compound; case; theory; avg. bond length (stretching bonds) [Å]
(101) surface of α-cristobalite SiO2 with 4.9 Q³ silanols/nm²; band of the O-H stretch of hydrogen-bonded OH bonded to Si (one mode per cell) at the reacting site before the step O-HfCl3* + MeOH → O-HfCl2(OMe)* + HCl (earlier: HfCl4 binds at O-H and loses Cl as HCl), 1.6 nm² cell; DFT (PBEsol); 0.985